Crystal & Symmetry & Case & Functional & Maximum distance from Fe to its first-shell neighbors [Å] & Mean lateral strain ε_lat [%] \\
\hline
monoclinic Fe₃Ni₂ & C2/m & -1.5% uniaxial strain along [001] & DFT-PBE & 2.854 & 0.279 \\